Computed values

Q: What does HSE06 hybrid DFT give for boron incorporated on the tin sublattice (B(Sn)) in ordered inverse spinel zinc orthostannate (space group P4₁22)?
A: The nearest-neighbour distance dNN of B (neighbour: O), charge 0 is 1.38 Å, the boron displacement from the lattice site in the 0 charge state is 1.10 Å, the nearest-neighbour distance dNN of B (neighbour: O), charge -1 is 1.37 Å and the boron displacement from the lattice site in the -1 charge state is 1.09 Å.